Sr$_{\mathrm{Sb}}$ in BiSbTe$_{3}$ in P2/m (alloy with ordered site occupancies) was studied in HSE06 + a hydrogenic model with r2SCAN's band mass (remark: an unsure finite-size correction; spin-orbit coupling matters here, and is left out; this method missed its lab check), where its transition level ε(0/−) measured from the VBM equals 0.00 eV and its transition level ε(0/−) measured down from the CBM equals 0.63 eV.